First-principles data

| crystal | space group | case | method | remark | result |
|---|---|---|---|---|---|
| bond scission in CH3CH* yielding CH2CH* + H* on hexagonal MoSi2(10-11) terminated by Si atoms | - | - | r2SCAN+rVV10//rev-vdW-DF2 | the same calculation in rev-vdW-DF2 missed its lab check | activation energy from the adsorbed reactant 0.87 eV |
| 180° DW on (21-30) in wurtzite-type CdS | - | IDB* wall with one kink per 2.5 unit cells, moving by kink propagation, -3% biaxial strain in the basal plane | r2SCAN+rVV10 | not checked against measurements; small changes of the gap are unreliable | calculated band-gap energy (of a single domain, on the supercell's k-mesh) 1.51 eV; calculated band-gap energy (with the walls, on the supercell's k-mesh) 1.55 eV; E_VBM − E_VBM(single domain) 0.02 eV; ΔE_CBM (vs. single domain) 0.05 eV |
| the reaction SiCl3CH2CHCH2* → CH2CHCH2* + SiCl3* on Ni/Si-terminated NiSi(111) | - | - | r2SCAN+rVV10//rev-vdW-DF2 | not checked against measurements | ΔE of reaction with adsorbates at infinite separation -1.12 eV |
| bare Ru(0001) | - | reaction [C2H3O2]* + Hf(NMe2)4 → NMe2* + [C2H3O2]Hf(NMe2)3* (Hf(NMe2)4 = tetrakis(dimethylamido)hafnium) at a full inhibitor layer of acetic acid (bound by AcOH → C2H3O2* + ½ H2; 7.6 per nm²), less one molecule per cell,, 1.57 nm² cell | rev-vdW-DF2//r2SCAN+rVV10 | not checked against measurements; a product has no bond to the surface, and might desorb | reaction energy before product desorption, relative to the separated reactants -0.52 eV |
| (101) surface of α-cristobalite SiO2 with a single-silanol density of 4.9 nm⁻² | - | Si atom (in C4H11OSi; bonded to O and 2 C, and to O of the surface) of the adsorbed product of the step O-H* + SiMe3(OEt) → O-SiMe2(OEt)* + CH4, coverage = 0.61/nm2 | r2SCAN+rVV10 | the product may have lower forms | d(Si–O) 1.68 angstrom; length of the shortest silicon–carbon bond 1.84 angstrom; largest bonded Si–C distance 1.85 angstrom; silicon–oxygen bond distance to the surface 1.62 angstrom; height h above the top non-H atom of the adsorbate-free slab 1.6 angstrom |
| Ta-substituted 2H-MoSe2 (P63/mmc, 12.5% of the Mo sublattice, 2.0×10²¹ dopants/cm³) | - | layered bulk, neutral dopants in a periodic supercell, undoped r2SCAN+rVV10 lattice parameters, without SOC | r2SCAN on r2SCAN+rVV10 geometries | not checked against measurements | energy of the conduction valley at 0.25 of the way from K to H relative to the band edge (undoped host) 0.179 eV; change on doping in the energy of the conduction valley at 0.25 of the way from K to H relative to the band edge 0.023 eV; depth of the valence valley at K below the valence band edge (undoped host) 0.323 eV; change on doping in the depth of the valence valley at K below the valence band edge 0.042 eV |
| SiI3OC(CH3)(CHC(CH3)(O)) adsorbed on Si-terminated PtSi(011) (axes b < a < c) | - | - | optB88-vdW//rev-vdW-DF2 | the same calculation in rev-vdW-DF2 missed its lab check; a lower, chelated state may have been missed | adsorbate binding energy (negative = attractive) -2.94 eV; E_f vs. CH4(g), H2O(g), SiH4(g), HI(g) and H2(g) -0.25 eV |
| reaction of OH⁻(aq) with the low-k SiOCH model cluster SiF3-CH3 that cleaves the Si–C bond | - | with 4 extra explicit water molecules and 1 M etchant, via an associative route | LC-ωPBE-D3(BJ)/SMD//B3LYP-D4 | this method missed its lab check; the change with temperature is unreliable | log10 of the Eyring rate constant per bond (s⁻¹) at 80 °C and 1 M etchant -6.8 |
| IGZO | P2/m, monoclinic | Sc(Ga) center, Ga and Zn ordered in rows, charge 0, atom: O with 1 Ga at 1.87 Å, 2 Zn at 1.97 to 2.33 Å and 1 Sc at 2.01 Å, 2.0 Å from the defect | r2SCAN ΔSCF | such values missed their lab check | O 1s XPS chemical shift vs. the equivalent site in the defect-free crystal -0.26 eV; O 1s core-level binding energy shift relative to the average over O sites in the perfect crystal 0.00 eV; initial-state term of ΔEB(O 1s) (defective minus perfect crystal, same site) -0.26 eV; screening contribution to the O 1s binding-energy shift with respect to the corresponding site in the pristine crystal 0.00 eV |
| C2H4 adsorbed on Ir(111) precovered with 7.8 CH per nm² | - | 1.03 nm² cell | rev-vdW-DF2 | - | minimum adsorbate–surface C–Ir distance 2.14 angstrom; intra-adsorbate C–H bond length 1.10 angstrom; d(C–C) in the adsorbate 1.50 angstrom |
| the gas-phase reaction Ga(NMe2)3 + NH3 → Ga(NH2)(NMe2)2 + HNMe2 | - | - | PBE0-D3(BJ) | not checked against measurements | ΔrH(298 K) -1.0 kJ mol⁻¹; entropy of reaction at 298 K and 1 bar 37 J/(mol K) |
| wurtzite-type Al0.75Sc0.25N with boron substituted on 2.08% of the cation sites | - | fully relaxed, single Al35Sc12BN48 SQS | PBEsol | the same calculation in r2SCAN+rVV10 missed its lab check | k_t² 18.3 % |